DFT results

Ta₆CrPt in I4/mmm, #139
functional: r2SCAN
interband ε2 (3 eV): 16
interband ε2 (5 eV): 11